Computed values

MgZn4Se5 in P3m1 was studied in r2SCAN, harmonic, where its lowest r2SCAN phonon frequency at zone-boundary points q = G/2 (negative if imaginary) equals 10 1/cm and its ω_upper/ω_lower of the lowest phonon gap (r2SCAN, 1 for no gap) equals 1.178.
Within HSE06 hybrid DFT, CdNpO4 in Cmmm is found to have a computed band gap Eg of 3.3 eV.
Within Boltzmann equation in r2SCAN, orthorhombic GaMg2N4Sb in Pmn2_1 is found to have a ratio of coherence conductivity κc to total lattice thermal conductivity κL at 300 K (BTE with the r2SCAN functional) of 0.32 %, a κL anisotropy (max/min) at 300 K from the r²SCAN phonon BTE of 1.58, a lowest principal lattice thermal conductivity at 300 K from the phonon Boltzmann equation with r2SCAN force constants of 48.28 W m-1 K-1, a r2SCAN BTE mode-averaged phonon linewidth normalized by frequency at 300 K of 0.43 % and a κl,avg at T = 300 K (r²SCAN) of 62.2 W m-1 K-1.
Measurements on BaO8P2Ti (phase not stated) find a band gap of 3.8 eV (298 K). Within an optimally tuned hybrid with spin-orbit coupling, α-BaO8P2Ti is found to have a computed band gap Eg of 6.0 eV.